Formula; Space group; Case; Theory; Remark; Result
rock salt ZnO with Ca on 8.33% of the cation sites; -; stress-free, one quasi-random Zn44Ca4O48 cell; PBEsol; the same calculation in HSE06 missed its lab check; calculated energy gap (counting any defect levels) 1.11 eV
single MoS2 layer (BcB) between a lower WS2 layer (AbA) and an upper WS2 layer (CaC); -; anion positions in capital letters, lowest plane first, strained to remove the lattice mismatch; HSE06-D3(BJ) on r²SCAN+rVV10 geometries; not checked against measurements; "electrostatic potential difference (vacuum above minus vacuum below) -98.4 mV; out-of-plane 2D polarisation (positive upwards) -0.871 pC/m"
bare α-quartz SiO2(0001), closed by siloxane bridges; -; band of the symmetric C-H stretch of CH3 bonded to C (4 modes per cell) at the reacting site after the step Hf(NEtMe)4 → Hf(NEtMe)3* + NEtMe*, 1.4 nm² cell; r²SCAN+rVV10; "such values missed their lab check in r2SCAN+rVV10; the product may have lower forms"; "intensity-weighted ⟨ν̃_harm⟩ 3016 cm-1; anharmonicity-corrected wavenumber (Morse model) 2887 cm-1; ν̃_harm with H replaced by ²H 2166 cm-1"
pair of neutral Ar and Hg atoms in vacuum; -; unrestricted formalism, lowest electronic state obtained; scalar-relativistic r²SCAN; -; "net unpaired electron count at an internuclear distance of 0.3 Å 2; net unpaired electron count at an internuclear distance of 0.35 Å 2; net unpaired electron count at an internuclear distance of 0.4 Å 2; net unpaired electron count at an internuclear distance of 0.45 Å 2; net unpaired electron count at an internuclear distance of 0.5 Å 2; net unpaired electron count at an internuclear distance of 0.6 Å 2"
cubic Y2O3; -; Zr at the Y position (ZrY), site 8a, first coordination shell 6 × O, average site–O distance 2.28 Å; DD-RSH-CAM; "less sure for a partly filled d or f shell; a lower state may be missing; the carriers may be the host's own; a charge may not be stable; the host's gap may be too wide; this method missed its lab check"; "acceptor ionization energy (0/1-) 6.53 eV; trap depth E_c − E_t (0/1-) 0.56 eV"
W(110) (clean surface); -; trimethylamine adsorbed, 1.13 nm² surface unit cell; rev-vdW-DF2//r²SCAN+rVV10; this method missed its lab check on desorption; adsorption energy for molecular (undissociated) adsorption, negative if favourable -1.23 eV
c-Si; -; Al-N pair (AlSi–NSi), spin-1/2 center with charge -1, near-Cs symmetry; DD-PBE0 on HSE06 geometries; -; "summed spin population Σρ(Al) 0.01 electrons; summed spin population Σρ(N) 0.08 electrons; summed spin population Σρ(Si) 0.91 electrons"
antimony incorporated at one Si lattice site 2.5 Å beneath the Si-terminated (112) surface of WSi2 (tetragonal); -; -; rev-vdW-DF2; "this method missed its lab check on pure metals; metastable, as a structure with a displaced host atom lies lower"; "substitution energy E_sub with SbH3 gas minus 3/2 H2 as the Sb reservoir and solid Si as the Si reservoir 0.78 eV; energy of the impurity at this site relative to the same kind of site 4.4 Å deep (negative means more stable here) 0.24 eV"
the reaction BHCl* → BCl* + H* on Mo(321); -; -; rev-vdW-DF2; not checked against measurements; reaction energy with each species adsorbed separately -0.61 eV
Zn–Br bond in gas-phase ZnBr; -; -; CCSD(T)//ωB97X-D3(BJ); not checked against measurements; bond dissociation energy at 0 K 1.61 eV
B–N bond cleavage in adsorbed BN, leaving B* and N*, on Al3Ti(110) with Al termination; -; -; RPBE//rev-vdW-DF2; "not checked against measurements; the surface itself rearranges"; reaction energy with each species adsorbed separately 0.91 eV
gaseous Te(SH)⁺; -; triplet, cation of: (sulfanyl)tellurium; ωB97X-D3(BJ); a ground state's spin is unsure; ZPVE 0.241 eV
MoP; P-6m2, no. 187; free-standing 3.02 nm thick (0001) film, thickness 19 atomic layers, two P-terminated surfaces, T = 300 K, I ∥ [11-20], resolved by atomic-sphere weights; r2SCAN; -; "fraction of the ballistic conductance carried by layer 1 from the top (P) 3.4 %; fraction of the ballistic conductance carried by layer 2 from the top (Mo) 10.3 %; fraction of the ballistic conductance carried by layer 3 from the top (P) 0.9 %; fraction of the ballistic conductance carried by layer 4 from the top (Mo) 8.2 %; fraction of the ballistic conductance carried by layer 5 from the top (P) 0.5 %; fraction of the ballistic conductance carried by layer 6 from the top (Mo) 10.4 %"
a Ge dangling bond (backed by three Ge) near the interface of GeO2 on Ge(001); -; 0.9 Å into the Ge from interface 1, total charge +1, reaction: Ge-H + H in a bond of the channel → bare Ge + H2; r2SCAN; "one path at one site in one model; an end point may not be fully relaxed; the reactants have a lower arrangement; a lower spin state wasn't relaxed; not checked against measurements"; reactant-state energy measured from the separated neutral dangling bond, H2 in vacuum and a hole at the valence band maximum of germanium 0.46 eV
a free-standing (001) film of 6 cation layers cut from polar orthorhombic (Pca21) Hf0.5Zr0.5O2; -; polar axis c, Hf and Zr in alternate planes, with 2 H2O taken up on each face per 26 Å² cell, faces named by its polarization as cut; r²SCAN+rVV10; "not checked against measurements; the film left that phase as it relaxed, and what it became depends on the search"; "⟨d_M–O⟩ for μ_2-O at the negative polar surface 2.01 Å; avg. O Bader charge (bound to 2 cations, negative polar face) -1.26 e; ⟨d_M–O⟩ for μ_4-O at the negative polar surface 2.18 Å; avg. O Bader charge (bound to 4 cations, negative polar face) -1.36 e; mean metal–OH distance for OH bonded to 1 metal atom at the negative polar face 2.10 Å; mean Bader charge on OH bonded to 1 cation at the negative polar face -0.67 e"
low-density a-InGaZnO4 (ρ = 5.53 g/cm³); -; "Ga atom (bonded to 5 O; 3.57 Å from the defect) at interstitial H (charge +1; as a hydroxyl; nearest metals In at 2.5 Å, Zn at 2.6 Å, In at 2.6 Å, Zn at 2.7 Å and Ga at 2.9 Å)"; HSE06 on r²SCAN geometries; "such values missed their lab check; a learned potential made the glass; includes a lasting rearrangement of the glass"; ⁷¹Ga C_Q 8.8 MHz
bare Ru(0001) slab; -; O atom (bonded to 3 Ru of the surface) of reacted N2O (split into N2 (on Ru) and O (on Ru)), coverage = 0.99/nm2; r²SCAN ΔSCF on r²SCAN+rVV10 geometries; "not checked against measurements; other products may be lower"; "O 1s core-electron binding energy shift (ΔCEBE) relative to O bound to N in an isolated N2O molecule once the adsorbate-free substrate's work function is added -6.41 eV; O 1s initial-state shift vs. N-bound O in N2O(g), adsorbate-free surface work function added -0.83 eV; final-state effect on the O 1s core-electron binding energy shift from O bonded to N in gaseous N2O, with energy scales aligned by adding the adsorbate-free surface's work function -5.58 eV"
Rh; Fm-3m, no. 225; randomly placed Al atoms on Rh sites, 12.0 defects per 100 lattice sites; PBEsol; -; "smallest nearest-neighbour separation between aluminum atoms 2.71 Å; smallest separation between any aluminum atom and its nearest rhodium neighbour 2.56 Å; smallest nearest-neighbour separation between rhodium atoms 2.61 Å"
cubic In2O3; -; Sc at the In position (ScIn), indium site of point symmetry C2, charge-neutral, defect density 1e20 cm⁻³, 300 K, single-mode relaxation-time approximation; HSE06 (partly with r²SCAN force constants) + T-matrix and Boltzmann transport; the same calculation in r2SCAN missed its lab check; "50% accumulation frequency of the lattice thermal conductivity 1.5 THz; phonon MFP Λ at κ_cum/κ_L = 50% 120 nm"
reaction Ni(EtCp)2(g) + Al(C2H5)3(g) → NiAl(s) + 2 cyclo[C(CHCH3)CHCHCHCH](g) + 3 C2H4(g) + 5/2 H2(g); -; -; r²SCAN+rVV10//rev-vdW-DF2; this method missed its lab check, putting depositions too far uphill; "reaction energy from total electronic energies 3.69 eV; free energy of reaction, ΔG_r, at 200 °C and a partial pressure of 1 bar for each gas -0.54 eV; free energy of reaction, ΔG_r, at 300 °C and a partial pressure of 1 bar for each gas -1.27 eV; free energy of reaction, ΔG_r, at 400 °C and a partial pressure of 1 bar for each gas -2.00 eV"
amorphous TiO2 with 4.1 OH per nm²; -; "H2O adsorbed on a full inhibitor layer of ethanol (bound by EtOH + OH* → C2H5O* + H2O; 4.1 per nm²), 1.46 nm² cell"; ωB97M-V//r²SCAN+rVV10; "r2SCAN+rVV10 missed its lab check on layers' densities and losses; one patch of a glass that a learned potential made"; adsorption energy for molecular (undissociated) adsorption, negative if favourable -0.84 eV
the reaction CHNH* → CH* + NH* on Ni-terminated δ-Ni2Si(100) (axes b < a < c); -; -; RPBE//rev-vdW-DF2; not checked against measurements; reaction energy with each species adsorbed separately 0.63 eV
dissociation of gaseous SnBrI⁺ into SnI and Br⁺; -; -; ωB97M-V//ωB97X-D3(BJ); not checked against measurements; dissociation energy at 0 K 5.85 eV
methyl-terminated OSG (SiCOH) with Me/Si ≈ 0.67 (Si27C18O45H54 cell); -; reaction Si-O + HF → Si-F + H-O of one molecule with one Si-O bond, a single typical 1.63 Å bond between the attacked Si (bound to 3 O, 1 C) and the leaving O (bound to 2 Si, bond angle 148°); PBE0-D3(BJ) on r²SCAN+rVV10 geometries; "barely checked against measurements; the glass is a bond-switching model; probably about 0.2 eV too low, to judge by coupled cluster on molecules; the highest of 2 saddles"; "TS energy (relative to the isolated molecule and bare glass) 1.11 eV; activation energy relative to the molecule's lowest-energy state next to the bond 0.71 eV"